{"compound": "BaCuZn2", "space_group": "R-3m", "method": "r2SCAN", "imaginary dielectric function ε2 (interband only) at 3 eV": 5.0, "imaginary dielectric function ε2 (interband only) at 5 eV": 4.0}
{"compound": "Ca4Ir2Mg3", "space_group": "C2/m", "method": "r2SCAN", "imaginary dielectric function ε2 (interband only) at 3 eV": 7.5, "imaginary dielectric function ε2 (interband only) at 5 eV": 3.6}
{"compound": "CaRh2Ti2", "space_group": "I4/mmm", "method": "r2SCAN", "imaginary dielectric function ε2 (interband only) at 3 eV": 14, "imaginary dielectric function ε2 (interband only) at 5 eV": 11}
{"compound": "C2CoEr", "space_group": "Amm2", "method": "r2SCAN", "imaginary dielectric function ε2 (interband only) at 3 eV": 12, "imaginary dielectric function ε2 (interband only) at 5 eV": 5.5}
{"compound": "C2GaHf4Mg", "space_group": "P-6m2", "method": "r2SCAN", "imaginary dielectric function ε2 (interband only) at 3 eV": 10, "imaginary dielectric function ε2 (interband only) at 5 eV": 7.9}
{"compound": "CuY3", "space_group": "Immm", "method": "r2SCAN", "imaginary dielectric function ε2 (interband only) at 0.5 eV": 72, "imaginary dielectric function ε2 (interband only) at 0.75 eV": 50, "imaginary dielectric function ε2 (interband only) at 1 eV": 25, "imaginary dielectric function ε2 (interband only) at 1.25 eV": 15, "imaginary dielectric function ε2 (interband only) at 1.5 eV": 13, "imaginary dielectric function ε2 (interband only) at 2 eV": 14}
{"compound": "LaN2Th", "space_group": "R-3m", "method": "r2SCAN", "imaginary dielectric function ε2 (interband only) at 3 eV": 2.5, "imaginary dielectric function ε2 (interband only) at 5 eV": 5.4}
{"compound": "ScZr3", "space_group": "Imm2", "method": "r2SCAN", "imaginary dielectric function ε2 (interband only) at 0.5 eV": 74, "imaginary dielectric function ε2 (interband only) at 0.75 eV": 56, "imaginary dielectric function ε2 (interband only) at 1 eV": 41, "imaginary dielectric function ε2 (interband only) at 1.25 eV": 30, "imaginary dielectric function ε2 (interband only) at 1.5 eV": 28, "imaginary dielectric function ε2 (interband only) at 2 eV": 29}